MgPd6Pt (P4/mmm) by r²SCAN -> formation energy -0.25 eV/atom
Pu2InF8 (Cm, monoclinic) by r²SCAN+U -> plasma frequency 0.17 eV, rms Fermi velocity 0.16 ×10⁵ m/s, resistivity times mean free path 266 ×10⁻¹⁶ Ω m², lowest plasma frequency 0.13 eV, highest plasma frequency 0.22 eV, resistivity times mean free path along best axis 187 ×10⁻¹⁶ Ω m²
Sr6Te3SeS2 (C2/m) by r²SCAN+rVV10 -> elastic constant (C46) 10.4 GPa
GaIn2Au2 (P21/m, monoclinic) by r²SCAN -> plasma frequency 6.42 eV, rms Fermi velocity 10.0 ×10⁵ m/s, resistivity times mean free path 12.4 ×10⁻¹⁶ Ω m², lowest plasma frequency 5.13 eV, highest plasma frequency 7.36 eV, resistivity times mean free path along best axis 9.78 ×10⁻¹⁶ Ω m²